First-principles data

## SrGaN in P4/nmm
DFT-r2SCAN results
bulk modulus B_0: 64 GPa

## (170)-oriented MgCoSi2 surface in Cmcm, NSP calculation
DFT-r2SCAN results
work function: 3.79 eV

## CaSc2Au3 in P4/mmm
DFT-r2SCAN results
total magnetic moment per atom: 0.00 μB per atom

## Sr2CeO4 in Pbam
DFT-r2SCAN results
V/N: 16.3 Å³ per atom

## BeHfTe in Cmcm
r2SCAN+rVV10 results
total magnetic moment per atom: 0.00 μB per atom

## (SF6)7(TeF6) in Im-3m
rev-vdW-DF2 results
V/N: 15.1 Å³ per atom

## Ti3SiN in Cmcm
r2SCAN, Reuss's bound at 300 K results
B_R (300 K, r2SCAN): 179.9 GPa

## Zr6CuBi2 in P-62m, pair: Bi Cu
PET-MAD, in a cluster expansion on structures that the potential relaxed and DFT didn't results
remark: or higher
critical temperature for disordering predicted by a machine-learned interatomic potential's cluster expansion: 4000 K
temperature of complete disorder from a cluster expansion fitted to a machine-learned potential: 4000 K

## Sb3AsS6 in Pmc2_1, substitutional chlorine on the sulfur site
r2SCAN+rVV10, against HSE06's band edges results
min(E_T − E_V, E_C − E_T) for the deepest defect level: 0.13 eV
dopant donor ionization energy E_C − E_D: 0.13 eV
acceptor level position above E_v: 1.32 eV

## SnBr2F2 in C2/c
r2SCAN+rVV10 results
ΔH_f: -1.71 eV per atom

## (116)-oriented In2AlSb3 surface in I-4m2
DFT-r2SCAN results
IP: 4.87 eV

## FeCo7 in P-6m2
DFT-r2SCAN results
weighted surface energy of the Wulff shape: 2.29 J m-2
equilibrium crystal shape (ECS) flatness: 1
elongation of the crystal's equilibrium form: 1.04
equilibrium crystal shape (ECS) sphericity Ψ: 0.96
nanoparticle formation energy (size 5 nm): 0.241 eV per atom

## Sb3O2F5 in P2/c
HSE06+D3 results
ΔH_f: -2.02 eV per atom

## (211)-oriented La4Sb3 surface in I-43d
r2SCAN+rVV10 results
surface formation energy: 1.03 J m-2

## (001)-oriented Cs2GeO2Se surface in P2_1/c
r2SCAN+rVV10 results
semilocal ionization energy: 4.76 eV
χ (semilocal DFT): 1.52 eV

## Sr16TiGe15O48 in Fm-3m, NSP calculation
r2SCANh results
V/N: 10.9 Å³ per atom

## Sc7Si2Te2 in Imm2
r2SCAN+rVV10 results
G-modulus: 44 GPa
tensile modulus: 112 GPa

## CuMg8Al15O32 in R-3m
DFT-r2SCAN results
remark: the magnetic order is undecided
total magnetic moment per atom: 0.04 μB per atom

## (010)-oriented ScGa2 surface in Cmmm
RPBE results
H adsorption energy (RPBE): -0.03 eV
RPBE-calculated adsorption energy E_ads for OH: -0.95 eV
H adsorption energy minus OH adsorption energy (RPBE): 0.92 eV

## Sr15Ge16RuO48 in I4mm
DFT-r2SCAN results
remark: the magnetic order is undecided
maximum local magnetic moment: 3.10 μ_B
magnetisation μ_0M: 0.06 T
unsigned degree of spin polarisation at E_F: 84 %
E(lowest non-FM order) − E(FM): 0.0 meV per magnetic atom

## rock-salt CaO in Fm-3m, La on Ca's site
the study of a defect in HSE06 (with r2SCAN's lattice and size correction) results
min(E_T − E_V, E_C − E_T) for the deepest defect level in HSE06: 0.08 eV
HSE06 donor transition level of the dopant below the conduction-band minimum: 0.08 eV

## CuHg2BSe4 in I-4
r2SCAN+rVV10 results
ΔH_f: -0.20 eV per atom

## MgHf5N6 in C2/m
DFT-r2SCAN results
surface energy for the energetically favored orientation and termination: 1.64 J m-2
work function of the most stable termination of the lowest-energy surface: 1.83 eV

## (010)-oriented Ta3SnC surface in Cmcm
DFT-r2SCAN results
remark: on (010), next to Ta
kinetic barrier to dissociation of surface-bound NH3 with the r2SCAN meta-GGA: 0.60 eV
energy of dissociatively adsorbed NH3 with adjacent fragments, using the r²SCAN functional: -2.29 eV
energy of the NH3 dissociation transition state with the r2SCAN functional: -0.488 eV